Calculated properties

Calculations on gaseous MgCl(OSiMe3) (name: chloro(trimethylsiloxo)magnesium) with CCSD(T)//ωB97X-D3(BJ) (remark: not checked against measurements) yield a vertical IP of 9.99 eV, an AIE of 9.06 eV, a vertical electron affinity EA_v of 0.36 eV, an EA_ad of 0.88 eV and a VDE of the anion of 1.82 eV.
Calculations on gaseous Fe(dmbd)(CO)3 (name: tricarbonyl(2,3-dimethylbutadiene)iron) with B2GP-PLYP-D3(BJ)//ωB97X-D3(BJ) (remark: not checked against measurements; the double hybrid and the other functionals disagree) yield a vertical IP of 8.64 eV and an AIE of 8.16 eV.
With CCSD(T)//ωB97X-D3(BJ), we obtain for gaseous NbF4Cl (name: chlorotetrafluoroniobium) (remark: not checked against measurements) a vertical IP of 13.04 eV, an AIE of 11.25 eV, a vertical electron affinity EA_v of 1.66 eV, an EA_ad of 2.38 eV and a VDE of the anion of 2.98 eV.
Calculations on gaseous Rh(iPr-amd)(C2H4) (name: (N,N'-diisopropylacetamidinato)(ethylene)rhodium) with PBE0-D3(BJ)//ωB97X-D3(BJ) (remark: not checked against measurements) yield a vertical IP of 6.50 eV, an AIE of 6.23 eV, a vertical electron affinity EA_v of 0.15 eV, an EA_ad of 0.86 eV and a VDE of the anion of 1.51 eV.